Simulation summary

[r2SCAN] CaLaAgAu in F-43m: lightness (L*) = 76, a* value = 7, b* (CIELAB color) = 13, chroma in the CIE L*a*b* colour space = 14